Calculated properties

Calculations on the asymmetric 33.6° grain boundary (-2 -13 5)/(-3 -3 2) (Σ33) in fcc Ag with r²SCAN yield a radius of the largest interstitial hole, to the nearest nucleus of 2.27 Å.